DFT results

1. non-crystalline Si₃N₄ with 4.3 surface NH₂ and 4.3 surface NH per square nanometer, (1,3-cyclohexadiene)(p-cymene)ruthenium adsorbed on a full inhibitor layer of acetylacetone (enol) (bound by Hacac + NH2* → C5H7O2* + NH3; 3.4 per nm²), less one molecule per cell,, 1.16 nm² surface unit cell, gas-phase pressure of 10 Pa: transition-state theory on rev-vdW-DF2//r2SCAN+rVV10 (remark: not checked against measurements; crowded by its periodic images; one patch of a glass that a learned potential made; the slab has a lower form; with estimated vibrations) lg θeq for molecular adsorption at 250 °C, with no reactions considered -8.8
2. bare TiN(100), HfCl4 adsorbed on a full inhibitor layer of trimethoxy(propyl)silane (bound by Si(nPr)(OMe)3 → SiC5H13O2* + CH3O*; 1.7 per nm²), 1.78 nm² cell, gas at 10 Pa: transition-state theory on r2SCAN+rVV10 (remark: not checked against measurements; its electronic state is in doubt; with estimated vibrations) lg θeq for molecular adsorption at 250 °C, with no reactions considered -8.2